r2SCAN+rVV10 predicts that a 2D form of GeSb2Se4 (remark: doubtful) has a valence band maximum below the vacuum level of 4.98 eV.
HSE06@PBE gives a sheet of SnPtSe2S2 a valence band maximum below the vacuum level of 5.92 eV.
PBE0@PBE gives a 2D form of GaS (under an in-plane biaxial strain of +1.5%) a valence band maximum below the vacuum level of 7.05 eV.
HSE06@PBE gives a 2D form of WSeS (uniaxial strain εxx = +2.25%, x ∥ shortest lattice vector) (remark: doubtful) a valence band maximum below the vacuum level of 5.44 eV.
HSE predicts that a 2D form of GeO has a valence band maximum below the vacuum level of 6.38 eV.
r²SCAN predicts that a 2D form of WTe2 (uniaxial strain εyy = +1.6%, y in-plane and ⊥ shortest lattice vector) has a valence band maximum below the vacuum level of 4.83 eV.
GGA-PBE gives a 2D form of BN (under an in-plane biaxial strain of +2.25%) a valence band maximum below the vacuum level of 5.91 eV.
WC predicts that a sheet of PbBi2Se4 (+3% uniaxial strain in its plane, at right angles to a shortest lattice vector, other dimensions held) has a valence band maximum below the vacuum level of 6.06 eV.
HSE predicts that a 2D form of Sb2O3 has a valence band maximum below the vacuum level of 6.40 eV.
rSCAN gives a 2D form of Bi3SbSe6 (remark: doubtful) a valence band maximum below the vacuum level of 6.01 eV.
vdW-DF-cx gives a sheet of GaSBr (+1% biaxial strain in its plane) a valence band maximum below the vacuum level of 6.33 eV.
GGA-PBE gives a 2D form of Ga3In3Se4Te2 a valence band maximum below the vacuum level of 5.67 eV.
MS2 gives a 2D form of PbCdO2 (under an in-plane biaxial strain of +2%) (remark: doubtful) a valence band maximum below the vacuum level of 3.96 eV.
DFT-LDA predicts that a 2D form of Zr3S2Se4 has a valence band maximum below the vacuum level of 5.83 eV.
WC gives a 2D form of As6SSe4Te4 (remark: doubtful) a valence band maximum below the vacuum level of 5.27 eV.
rev-vdW-DF2 predicts that a 2D form of Sn2Ge2S3Te (remark: doubtful) has a valence band maximum below the vacuum level of 4.76 eV.
revPBE predicts that a 2D form of BSb (under an in-plane biaxial strain of +2.4%) has a valence band maximum below the vacuum level of 4.40 eV.
rSCAN predicts that a 2D form of Zr3S4Se2 has a valence band maximum below the vacuum level of 6.28 eV.
r²SCAN predicts that a 2D form of AlGaTe2 (under an in-plane biaxial strain of -1.6%) (remark: doubtful) has a valence band maximum below the vacuum level of 5.55 eV.
DFT-LDA predicts that a 2D form of Ga6Te3Se2S (under an in-plane biaxial strain of +1%) (remark: doubtful) has a valence band maximum below the vacuum level of 5.76 eV.
GGA-PBE gives a 2D form of CrSBr a valence band maximum below the vacuum level of 5.89 eV.
PBE0@PBE gives a 2D form of As2Se3 (uniaxial strain εyy = -1.2%, y in-plane and ⊥ shortest lattice vector) a valence band maximum below the vacuum level of 5.89 eV.
r²SCAN predicts that a 2D form of Bi3SbTe6 (uniaxial strain εxx = +0.5%, x ∥ shortest lattice vector) (remark: doubtful) has a valence band maximum below the vacuum level of 5.51 eV.
HSEsol gives a 2D form of TiHf2S6 a valence band maximum below the vacuum level of 6.65 eV.